Simulation summary

With r2SCAN+U, we obtain for FeTl2F6 in No. 2 a states at the Fermi level of 0.16 per eV per atom. Calculations on Ag3Pt in No. 166 with DFT-r2SCAN yield a permittivity at 633 nm (ε1) of -13 and a permittivity at 633 nm (ε2) of 9.0. Calculations on Zn12Tm in No. 139 with DFT-r2SCAN yield a mean Bader charge (Tm) of 1.54 e and a mean Bader charge (Zn) of -0.13 e. With DFT-r2SCAN, we obtain for YMgZr2 in P4mm a nearest neighbours (Zr–Zr) of 3.15 Å, a nearest neighbours (Mg–Zr) of 3.26 Å and a nearest neighbours (Y–Y) of 3.26 Å. With r2SCAN shifted to the HSE06 gap+SOC, we obtain for PbBAsO5 in P31 a refractive index at long wavelengths of 1.92, an electronic permittivity of 3.69, a refractive index at 589 nm of 1.96, a birefringence at long wavelengths of 0.038, a birefringence at 589 nm of 0.040 and a Abbe number of 33. Calculations on RbLiBeH4 in P21/m with DFT-r2SCAN yield an energy above hull of 14 meV/atom, a cohesive energy of 2.56 eV/atom and a density of 2.02 g/cm³. With r2SCAN+rVV10, we obtain for LiKCs2Te2 in No. 72 an electron mass (along a) of 0.25 m_e, an electron mass (along b) of 0.28 m_e and an electron mass (along c) of 0.32 m_e. With DFT-r2SCAN, we obtain for BaBr2·H2O in Pnma a bulk over shear modulus of 2.60, a longitudinal sound speed of 3.10 km/s, a transverse sound speed of 1.57 km/s, a mean sound speed of 1.76 km/s, a Debye temperature of 189 K and a minimum lattice thermal conductivity of 0.45 W/(m K). With DFT-r2SCAN, we obtain for OsCoGdSi2 in No. 119 a plasma frequency of 4.03 eV, a rms Fermi velocity of 5.19 ×10⁵ m/s, a resistivity times mean free path of 16.4 ×10⁻¹⁶ Ω m², a lowest plasma frequency of 3.45 eV, a highest plasma frequency of 5.00 eV and a resistivity times mean free path along best axis of 11.0 ×10⁻¹⁶ Ω m². With DFT-r2SCAN, we obtain for RhMgY4 in No. 216 a magnetisation of 0.041 T and a spin polarisation at Fermi level of 16 %. Calculations on Pt2Mg3Ba in No. 12 with DFT-r2SCAN yield a volume of 22.7 Å³/atom. With r2SCAN+rVV10 shifted to the HSE06 gap, we obtain for PbRb2Br4 in No. 55 a refractive index at long wavelengths of 1.85, an electronic permittivity of 3.41, a refractive index at 589 nm of 1.91, a birefringence at long wavelengths of 0.039, a birefringence at 589 nm of 0.048 and a Abbe number of 20. Calculations on Rb2AcNpSe4 in P2/m with r2SCAN+rVV10 yield a hole mass (along b) of 0.31 m_e, a hole mass (at 4° from the normal to the bc plane) of 4.2 m_e and a hole mass (at 4° from c) of 15 m_e. With DFT-r2SCAN, we obtain for La3N2Br in No. 194 an absorption of a small sphere in water (400 to 700 nm) of 17 μm²/μm³ and an absorption of a small sphere in water (700 to 1350 nm) of 17 μm²/μm³. Calculations on Cs3TbAc2Se6 in C2/m with r2SCAN+rVV10 yield an electron density of states mass of 1.1 m_e, an effective density of conduction states at 300 K of 3.1e+19 per cm³, a distance to the next conduction band of 0.36 eV, a hole mass of 1.2 m_e, a hole density of states mass of 2.2 m_e and an effective density of valence states at 300 K of 8.2e+19 per cm³. Calculations on CuLiKBr3 in No. 12 with r2SCAN+rVV10 yield an energy above hull of 96 meV/atom, a cohesive energy of 3.11 eV/atom and a density of 3.40 g/cm³.